Calculated properties

- monoclinic Cd₂As₂O₇ (space group C2/m), keeping the Cu₂As₂O₇ lattice: PBEsol mean distance to the nearest neighbour 1.738 Å, mean distance from the Cd site to its 4 nearest neighbours 2.083 Å